| crystal | case | functional | remark | ⁷¹Ga QCC (C_Q) [MHz] | electric-field-gradient (EFG) asymmetry η |
|---|---|---|---|---|---|
| a-InGaZnO (In:Ga:Zn = 2:1:2) | Ga atom (bonded to 4 O at 1.79 to 1.91 Å), sample 3, generated by quenching, no defect introduced | r²SCAN | such values missed their lab check; a learned potential made the glass | -25.1 | 0.53 |
| amorphous InGaZnO4 cooled from the melt at 270 K/ps | Ga atom (bonded to 4 O; 3.44 Å from the defect) at an O vacancy holding one H (charge -1; as H on metal; the missing O was bonded to 2 In and 2 Zn; nearest metals Zn at 1.9 Å, In at 2.0 Å, In at 2.5 Å, Zn at 2.8 Å and In at 3.5 Å) | r²SCAN | such values missed their lab check; a learned potential made the glass; metals trap two of the electrons, and in HSE06 such forms are almost never as stable as charge +1; includes a lasting rearrangement of the glass | -12.3 | 0.68 |